First-principles data

Formula, System, Theory, Remark, "Segregation energy, E_seg = E(segregated) − E(most stable site in bulk Ru) [eV]"
"interstitial oxygen at an asymmetric 70° grain boundary in hexagonal close-packed ruthenium, boundary planes (10 -6 -4 1)/(8 -6 -2 -9)", "site at rank 11 of 137 in descending stability according to a machine-learned interatomic potential, solute atoms per area 0.99 nm⁻²", RPBE, not checked against measurements, -2.05